Within MACE-MPA-0 (machine-learned potential), GeSi<sub>3</sub>Sn<sub>2</sub> in Imm2 is found to have a Debye characteristic temperature from elastic data of 273.2 K. Within PET-OMat-S+D3(BJ) (machine-learned potential), AlInN<sub>4</sub>ScY in P2/m is found to have a Debye characteristic temperature from elastic data of 626.0 K. CoFeRuSi in F-43m was studied in DFT-LDA, where its Debye characteristic temperature from elastic data equals 504.9 K. AlN<sub>6</sub>Sc<sub>5</sub> in P31m was studied in PET-OMAD-S (machine-learned potential), where its Debye characteristic temperature from elastic data equals 642.0 K. AlGaInO<sub>6</sub>Sc in Cm was studied in MACE-MPA-0 (machine-learned potential), where its Debye characteristic temperature from elastic data equals 532.5 K. Within DFT (PBE), Ce<sub>3</sub>O<sub>8</sub>Zr in Pm-3m is found to have a Debye characteristic temperature from elastic data of 472.0 K and a direction-averaged hole mass m<sub>h</sub> (harmonic mean) of 2.479 m0. C<sub>2</sub>LiMgNaO<sub>6</sub> in R3 was studied in SevenNet-0 (machine-learned potential), where its Debye characteristic temperature from elastic data equals 487.8 K. N<sub>4</sub>Si<sub>2</sub>Sn in P2<sub>1</sub>/m was studied in PET-OMAD-S (machine-learned potential), where its Debye characteristic temperature from elastic data equals 542.9 K. Cd<sub>3</sub>N<sub>4</sub>W in Pmn2<sub>1</sub> was studied in PET-OMat-S (machine-learned potential), where its Debye characteristic temperature from elastic data equals 294.0 K. Within EAM (force field), Co<sub>2</sub>Fe<sub>4</sub>NiPd in Pmma is found to have a Debye characteristic temperature from elastic data of 324.5 K. Within PET-MAD-S 1.6 (machine-learned potential), Al<sub>3</sub>Ge<sub>3</sub>H<sub>3</sub>Pb<sub>2</sub>Sr in R3 is found to have a Debye characteristic temperature from elastic data of 259.8 K. FeHfTi<sub>2</sub> in P4/mmm was studied in DFT-LDA, where its Debye characteristic temperature from elastic data equals 342.8 K.